First-principles data

MoSi2 in I4/mmm, (103) surface, axes: 3.2 × 3.2 × 7.9 Å by rev-vdW-DF2 (remark: not checked against measurements) -> work function φ 4.77 eV; vs measured: MoSi2 (I4/mmm): work function = 4.5 eV (approximate mid-value of reported values)
NF<sub>3</sub> on a Si(100)-(2×1) slab whose dimer atoms each carry one Cl, coverage 0.85 per nm², reacted: split into N (on Si) and 3 × F (on Si), 3 F-N bonds opened by HSE06-D3//r²SCAN+rVV10 (remark: not checked against measurements; other products may be lower) -> reactive adsorption energy from the gas (negative if exothermic) -8.99 eV
MoF<sub>6</sub>(ads) → MoF<sub>5</sub>(ads) + F(ads) on Mo(110) at a NH precoverage of 5.3 nm⁻², supercell area of 1.12 nm² by optB88-vdW//rev-vdW-DF2 (remark: the same calculation in rev-vdW-DF2 missed its lab check on clean surfaces' barriers; the layer rearranges into a higher form than its reference, and a lower one may exist; DFT didn't follow the whole path; the saddle is mainly another motion than the bond's breaking; the clean surface's value is doubtful) -> difference in gas-referenced transition-state energy between the covered and clean surfaces (covered − clean) -0.54 eV
zinc-blende gallium phosphide, Cu atom occupying a Ga lattice site, charge-state-specific ground-state geometry by DFT-r2SCAN (remark: not checked against measurements) -> relaxation volume for q = -2, E<sub>F</sub> at the VBM -5.7 Å3, relaxation volume for q = -2, E<sub>F</sub> at the CBM 0.4 Å3, gradient of formation energy against tensile biaxial strain, (001) plane, charge -2, p-type limit (E<sub>F</sub> at VBM) 36 meV/%, strain derivative of the defect formation energy under uniaxial tension along [110], charge state -2, Fermi level at the VBM 18 meV/%